Formula, Space group, Theory, Density of electronic states g(E) within roughly 0.2 eV on either side of the Fermi level [states/eV per atom], Spin polarisation in the vicinity of the Fermi level [%], Largest single-site spin moment (m_max) [μ_B]
L12 Fe3Pd, Pm-3m, PBE, 1.095, -77.86, 2.754